DFT results

With MACE-MPA-0 (machine-learned potential), we obtain for hexagonal Co6SiGe2 in P-62m, #189 a C44 of 87.69 GPa, a Poisson's ratio from the Hill-averaged bulk and shear moduli of 0.339, a speed of sound (longitudinal, polycrystalline) of 5.948 km s⁻¹, a speed of sound (shear waves, polycrystal) of 2.937 km s⁻¹ and a ΘD (elastic) of 437.2 K. With MACE-MPA-0 (machine-learned potential), we obtain for BaLiSn in P63/mmc a C44 of 16.22 GPa, a Poisson's ratio from the Hill-averaged bulk and shear moduli of 0.099, a speed of sound (longitudinal, polycrystalline) of 2.562 km s⁻¹, a speed of sound (shear waves, polycrystal) of 1.709 km s⁻¹ and a ΘD (elastic) of 171.9 K. Calculations on rhombohedral LaCuSeTe in R-3m, #166 with SevenNet-l3i5 (machine-learned potential) yield a C44 of 3.41 GPa, a Poisson's ratio from the Hill-averaged bulk and shear moduli of 0.450, a speed of sound (longitudinal, polycrystalline) of 3.037 km s⁻¹, a speed of sound (shear waves, polycrystal) of 0.919 km s⁻¹ and a ΘD (elastic) of 103.2 K. With SevenNet-0 (machine-learned potential), we obtain for rhombohedral InSc2AlSb4 in R3m, #160 a C44 of 8.10 GPa, a Poisson's ratio from the Hill-averaged bulk and shear moduli of 0.405, a speed of sound (longitudinal, polycrystalline) of 3.566 km s⁻¹, a speed of sound (shear waves, polycrystal) of 1.426 km s⁻¹ and a ΘD (elastic) of 147.8 K. With PET-OMAD-S+D3(BJ) (machine-learned potential), we obtain for KLi2As in R-3m a C44 of 12.14 GPa, a Poisson's ratio from the Hill-averaged bulk and shear moduli of 0.152, a speed of sound (longitudinal, polycrystalline) of 4.513 km s⁻¹, a speed of sound (shear waves, polycrystal) of 2.890 km s⁻¹ and a ΘD (elastic) of 341.7 K. With PET-OMat-S (machine-learned potential), we obtain for tetragonal TiPt5P in P4/mmm, #123 a C44 of 60.60 GPa, a Poisson's ratio from the Hill-averaged bulk and shear moduli of 0.350, a speed of sound (longitudinal, polycrystalline) of 4.359 km s⁻¹, a speed of sound (shear waves, polycrystal) of 2.092 km s⁻¹ and a ΘD (elastic) of 281.0 K. Calculations on tetragonal MgCd2ZnS4 in P-42m, #111 with PET-OMAD-S (machine-learned potential) yield a C44 of 29.64 GPa, a Poisson's ratio from the Hill-averaged bulk and shear moduli of 0.352, a speed of sound (longitudinal, polycrystalline) of 4.706 km s⁻¹, a speed of sound (shear waves, polycrystal) of 2.248 km s⁻¹ and a ΘD (elastic) of 265.8 K. Calculations on tetragonal HfZrRuZn in I4/mmm, #139 with PET-MAD-S 1.6 (machine-learned potential) yield a C44 of 47.19 GPa, a Poisson's ratio from the Hill-averaged bulk and shear moduli of 0.351, a speed of sound (longitudinal, polycrystalline) of 4.210 km s⁻¹, a speed of sound (shear waves, polycrystal) of 2.015 km s⁻¹ and a ΘD (elastic) of 259.2 K. With SevenNet-0 (machine-learned potential), we obtain for tetragonal SrGa2B2N in I4/mmm, #139 a C44 of 5.49 GPa and a Poisson's ratio from the Hill-averaged bulk and shear moduli of 0.432. Calculations on RhAl3S6 in R-3 with PET-OMat-S (machine-learned potential) yield a C44 of 49.10 GPa, a Poisson's ratio from the Hill-averaged bulk and shear moduli of 0.249, a speed of sound (longitudinal, polycrystalline) of 6.616 km s⁻¹, a speed of sound (shear waves, polycrystal) of 3.827 km s⁻¹ and a ΘD (elastic) of 483.9 K. With SevenNet-l3i5 (machine-learned potential), we obtain for Nb3Cu2 in I4/mmm a C44 of 45.56 GPa, a Poisson's ratio from the Hill-averaged bulk and shear moduli of 0.391, a speed of sound (longitudinal, polycrystalline) of 5.185 km s⁻¹, a speed of sound (shear waves, polycrystal) of 2.191 km s⁻¹ and a ΘD (elastic) of 292.9 K. Calculations on tetragonal Rh2CuAl4 in P4/mmm, #123 with PBEsol yield a C44 of 74.63 GPa, a Poisson's ratio from the Hill-averaged bulk and shear moduli of 0.342, a speed of sound (longitudinal, polycrystalline) of 6.041 km s⁻¹, a speed of sound (shear waves, polycrystal) of 2.959 km s⁻¹ and a ΘD (elastic) of 405.7 K. Calculations on half-Heusler TiIrAs in F-43m with r2SCAN yield a C44 of 85.67 GPa, a Poisson's ratio from the Hill-averaged bulk and shear moduli of 0.332, a speed of sound (longitudinal, polycrystalline) of 5.246 km s⁻¹, a speed of sound (shear waves, polycrystal) of 2.630 km s⁻¹ and a ΘD (elastic) of 340.5 K. With PET-OMAD-S (machine-learned potential), we obtain for rhombohedral CaAl2Sb2 in R-3m, #166 a C44 of 28.97 GPa, a Poisson's ratio from the Hill-averaged bulk and shear moduli of 0.249, a speed of sound (longitudinal, polycrystalline) of 4.631 km s⁻¹, a speed of sound (shear waves, polycrystal) of 2.676 km s⁻¹ and a ΘD (elastic) of 291.9 K. Calculations on tetragonal TaCu in P4/nmm, #129 with EAM (force field) (remark: doubtful: it relaxed to a cell whose proportions differ from the given one's by over 8%) yield a C44 of 70.42 GPa and a Poisson's ratio from the Hill-averaged bulk and shear moduli of 0.376. With PET-OMAD-S+D3(BJ) (machine-learned potential), we obtain for Sn2HfS2Se4 in P3m1 a C44 of 15.10 GPa and a Poisson's ratio from the Hill-averaged bulk and shear moduli of 0.260. Calculations on Cd3HgS3Se in R3m with PET-OMat-S (machine-learned potential) yield a C44 of 14.16 GPa, a Poisson's ratio from the Hill-averaged bulk and shear moduli of 0.351, a speed of sound (longitudinal, polycrystalline) of 3.632 km s⁻¹, a speed of sound (shear waves, polycrystal) of 1.739 km s⁻¹ and a ΘD (elastic) of 193.5 K. With PET-OMat-S+D3(BJ) (machine-learned potential), we obtain for Cd5S2SeTe2 in I-4m2 a C44 of 19.73 GPa, a Poisson's ratio from the Hill-averaged bulk and shear moduli of 0.367, a speed of sound (longitudinal, polycrystalline) of 3.530 km s⁻¹, a speed of sound (shear waves, polycrystal) of 1.620 km s⁻¹ and a ΘD (elastic) of 175.9 K. With PET-MAD-S 1.6 (machine-learned potential), we obtain for tetragonal Cd2SbI in I-42d, #122 a C44 of 9.41 GPa, a maximum zone-centre vibrational frequency of the computational cell of 200.2 cm-1, a Poisson's ratio from the Hill-averaged bulk and shear moduli of 0.368, a speed of sound (longitudinal, polycrystalline) of 2.613 km s⁻¹, a speed of sound (shear waves, polycrystal) of 1.193 km s⁻¹ and a ΘD (elastic) of 119.1 K. With MACE-MPA-0 (machine-learned potential), we obtain for tetragonal K2AuBr4 in P4/mmm, #123 a C44 of 4.67 GPa, a Poisson's ratio from the Hill-averaged bulk and shear moduli of 0.283, a speed of sound (longitudinal, polycrystalline) of 2.109 km s⁻¹, a speed of sound (shear waves, polycrystal) of 1.160 km s⁻¹ and a ΘD (elastic) of 115.7 K. With PET-OMat-S (machine-learned potential), we obtain for FePdPt2 in P4/mmm a C44 of 97.06 GPa, a Poisson's ratio from the Hill-averaged bulk and shear moduli of 0.321, a speed of sound (longitudinal, polycrystalline) of 4.274 km s⁻¹, a speed of sound (shear waves, polycrystal) of 2.195 km s⁻¹ and a ΘD (elastic) of 298.1 K. With SevenNet-0 (machine-learned potential), we obtain for trigonal Ta2Ti4C3 in P3m1, #156 a C44 of 43.48 GPa, a Poisson's ratio from the Hill-averaged bulk and shear moduli of 0.312, a speed of sound (longitudinal, polycrystalline) of 5.646 km s⁻¹, a speed of sound (shear waves, polycrystal) of 2.952 km s⁻¹ and a ΘD (elastic) of 413.8 K. Calculations on tetragonal MgCd2Zn2Se5 in I-4m2, #119 with PET-MAD-S 1.6 (machine-learned potential) yield a C44 of 27.52 GPa, a Poisson's ratio from the Hill-averaged bulk and shear moduli of 0.329, a speed of sound (longitudinal, polycrystalline) of 3.998 km s⁻¹, a speed of sound (shear waves, polycrystal) of 2.020 km s⁻¹ and a ΘD (elastic) of 228.2 K. With PET-OMat-S (machine-learned potential), we obtain for Sc3AuGa2 in P4/mmm a C44 of 61.00 GPa and a Poisson's ratio from the Hill-averaged bulk and shear moduli of 0.333.